Simulation summary

Crystal & Space group & Functional & Magnesium electric field gradient (Vzz) [×10²¹ V/m²] & Electric field gradient asymmetry η at the magnesium nucleus & Magnitude of the Mg quadrupole coupling constant [MHz] & Position of the highest-frequency peak in the magnesium NQR spectrum [MHz] & Zinc electric field gradient (Vzz) [×10²¹ V/m²] & Electric field gradient asymmetry η at the zinc nucleus \\
\hline
Mg2ZnAl2 intermetallic & P4/mbm, No. 127 & r2SCAN & 0.90 & 0.03 & 4.35 & 1.31 & 6.42 & 0.00 \\